Simulation summary

r²SCAN predicts that BaBiVO₅ (P1̄) has an average QTAIM charge of Ba of 1.65 e, an average QTAIM charge of Bi of 1.94 e, an average QTAIM charge of V of 2.23 e and an average QTAIM charge of O of -1.16 e.
r2SCAN+rVV10 gives Si₂O₃(OH)₂ (C2) an average QTAIM charge of H of 0.67 e, an average QTAIM charge of Si of 3.36 e and an average QTAIM charge of O of -1.61 e.
r2SCAN+rVV10 predicts that In₄As₃Se (I4̄2m) has an average QTAIM charge of In of 0.81 e, an average QTAIM charge of As of -0.80 e and an average QTAIM charge of Se of -0.85 e.
r²SCAN gives Co2MnS4 (P4122) an average QTAIM charge of Co of 0.84 e, an average QTAIM charge of Mn of 1.32 e and an average QTAIM charge of S of -0.75 e.
r²SCAN predicts that HfAg₂ (I4/mmm) has an average QTAIM charge of Hf of 1.51 e and an average QTAIM charge of Ag of -0.76 e.
r²SCAN predicts that Sr₂Ca₁₃ (P1̄) has an average QTAIM charge of Sr of 0.78 e and an average QTAIM charge of Ca of -0.12 e.
r²SCAN gives TbPtSn (P6̄2m) an average QTAIM charge of Tb of 1.63 e, an average QTAIM charge of Pt of -1.70 e and an average QTAIM charge of Sn of 0.07 e.
r2SCAN+rVV10 gives C7H8O3 (P-1) an average QTAIM charge of C of 0.37 e, an average QTAIM charge of H of 0.13 e and an average QTAIM charge of O of -1.21 e.
r2SCAN+U gives Rb₂Ni₃RhF₁₂ (R3̄m) an average QTAIM charge of Rb of 0.94 e, an average QTAIM charge of Ni of 1.56 e, an average QTAIM charge of Rh of 1.83 e and an average QTAIM charge of F of -0.70 e.
r2SCAN+rVV10 gives InVTe₂O₈ (P2₁/c) an average QTAIM charge of In of 2.05 e, an average QTAIM charge of V of 2.27 e, an average QTAIM charge of Te of 2.47 e and an average QTAIM charge of O of -1.16 e.
r2SCAN+rVV10 predicts that (H₃O)VF₆ (P1̄) has an average QTAIM charge of V of 2.64 e, an average QTAIM charge of O of -1.22 e, an average QTAIM charge of H of 0.70 e and an average QTAIM charge of F of -0.58 e.
r²SCAN gives PrRu4B4 (I41/acd) an average QTAIM charge of Pr of 1.63 e, an average QTAIM charge of Ru of -0.15 e and an average QTAIM charge of B of -0.26 e.
r²SCAN predicts that Mo2Ga5 (P4/mbm) has an average QTAIM charge of Mo of 0.18 e and an average QTAIM charge of Ga of -0.07 e.
r²SCAN predicts that Rh₂MnAl (P4/mmm) has an average QTAIM charge of Rh of -1.44 e, an average QTAIM charge of Mn of 0.83 e and an average QTAIM charge of Al of 2.05 e.
r²SCAN gives Zr₆CuIn₂ (P6̄2m) an average QTAIM charge of Zr of 0.85 e, an average QTAIM charge of Cu of -1.96 e and an average QTAIM charge of In of -1.58 e.
r²SCAN predicts that Ba3MgIr2O9 (P63/mmc) has an average QTAIM charge of Ba of 1.61 e, an average QTAIM charge of Mg of 1.78 e, an average QTAIM charge of Ir of 1.90 e and an average QTAIM charge of O of -1.16 e.
r²SCAN gives MgNi2Zn (P4/mmm) an average QTAIM charge of Mg of 1.58 e, an average QTAIM charge of Ni of -0.74 e and an average QTAIM charge of Zn of -0.10 e.
r²SCAN gives YPtCu (P-6m2) an average QTAIM charge of Y of 1.82 e, an average QTAIM charge of Pt of -1.51 e and an average QTAIM charge of Cu of -0.32 e.
r²SCAN predicts that Li₂PbCdF₈ (Cmmm) has an average QTAIM charge of Li of 0.92 e, an average QTAIM charge of Pb of 2.51 e, an average QTAIM charge of Cd of 1.51 e and an average QTAIM charge of F of -0.73 e.
r²SCAN predicts that BaRuZnGa₂ (P4/mmm) has an average QTAIM charge of Ba of 1.23 e, an average QTAIM charge of Ru of -1.06 e, an average QTAIM charge of Zn of -0.06 e and an average QTAIM charge of Ga of -0.06 e.
r²SCAN predicts that NaCa₂GaF₈ (Cmmm) has an average QTAIM charge of Na of 0.91 e, an average QTAIM charge of Ca of 1.69 e, an average QTAIM charge of Ga of 2.21 e and an average QTAIM charge of F of -0.81 e.
r²SCAN predicts that Rh₅Pd (P4/mmm) has an average QTAIM charge of Rh of 0.01 e and an average QTAIM charge of Pd of -0.07 e.
r2SCAN+rVV10 predicts that CsTi₅Te₈ (C2/m) has an average QTAIM charge of Cs of 0.77 e, an average QTAIM charge of Ti of 1.41 e and an average QTAIM charge of Te of -0.98 e.
r²SCAN predicts that Y₄CuGe₈ (Pmm2) has an average QTAIM charge of Y of 1.65 e, an average QTAIM charge of Cu of -0.42 e and an average QTAIM charge of Ge of -0.78 e.
r²SCAN gives Ti₆Si₂B (P6̄2m) an average QTAIM charge of Ti of 1.05 e, an average QTAIM charge of Si of -2.04 e and an average QTAIM charge of B of -2.24 e.
r2SCAN+rVV10 predicts that Cs2MgSnBr6 (Fm-3m) has an average QTAIM charge of Cs of 0.87 e, an average QTAIM charge of Mg of 1.71 e, an average QTAIM charge of Sn of 1.24 e and an average QTAIM charge of Br of -0.78 e.
r2SCAN+rVV10 predicts that La2Pd2Te (P4/mbm) has an average QTAIM charge of La of 1.48 e, an average QTAIM charge of Pd of -1.03 e and an average QTAIM charge of Te of -0.90 e.
r²SCAN predicts that ThPS (P4/nmm) has an average QTAIM charge of Th of 2.14 e, an average QTAIM charge of P of -0.84 e and an average QTAIM charge of S of -1.30 e.
r²SCAN predicts that Na₃Sc₃CrSe₈ (R3̄m) has an average QTAIM charge of Na of 0.86 e, an average QTAIM charge of Sc of 1.80 e, an average QTAIM charge of Cr of 1.28 e and an average QTAIM charge of Se of -1.16 e.
r²SCAN gives Ba₂Pd₃AgGe₄ (P4̄m2) an average QTAIM charge of Ba of 1.27 e, an average QTAIM charge of Pd of -0.64 e, an average QTAIM charge of Ag of -0.27 e and an average QTAIM charge of Ge of -0.09 e.
r²SCAN predicts that YAgSi (P6̄2m) has an average QTAIM charge of Y of 1.67 e, an average QTAIM charge of Ag of -0.52 e and an average QTAIM charge of Si of -1.16 e.
r²SCAN gives Eu₂VSbO₇ (Ima2) an average QTAIM charge of Eu of 1.94 e, an average QTAIM charge of V of 2.16 e, an average QTAIM charge of Sb of 3.06 e and an average QTAIM charge of O of -1.30 e.